Computed values

compound & space group & functional & result \\
\hline
orthorhombic Y3MgN & Cmmm & DFT-r2SCAN & interband ε2 (3 eV) 8.5; interband ε2 (5 eV) 4.4 \\
monoclinic RaSr2Mn2Si4O14 & C2 & r2SCAN+U & bulk modulus 104 GPa \\
tetragonal Sr2CaAu4Zn3 & P-4m2 & DFT-r2SCAN & mean Bader basin volume (Sr) 20.0 Å³; mean Bader basin volume (Ca) 14.3 Å³; mean Bader basin volume (Au) 30.5 Å³; mean Bader basin volume (Zn) 18.3 Å³ \\
orthorhombic BaLuAgSe3 & Cmcm & r2SCAN+rVV10 shifted to the HSE06 gap & refractive index at long wavelengths 2.57; electronic permittivity 6.62; refractive index at 589 nm 2.76; birefringence at long wavelengths 0.054; birefringence at 589 nm 0.086; onset of direct absorption at 1 per μm 2.53 eV \\